Calculated properties

| crystal | method | remark | upper-limit estimate of log10(k∞ / s⁻¹) at T = 200 °C | upper-limit estimate of log10(k∞ / s⁻¹) at T = 300 °C | upper-limit estimate of log10(k∞ / s⁻¹) at T = 400 °C |
|---|---|---|---|---|---|
| gas-phase reaction Si(NMe2)3(SMe) → Si(NMe2)3 + SMe | a collision-limit estimate on ωB97M-V//PBE0-D3(BJ) | not checked against measurements | -22.9 | -15.5 | -10.3 |